Computed values

At the DFT (r2SCAN) level, tetragonal AgAu15In4 [P4/mmm] shows a real part of the dielectric constant at a wavelength of 633 nm of -15 and an imaginary relative permittivity (2nk) at 633 nm of 8.7.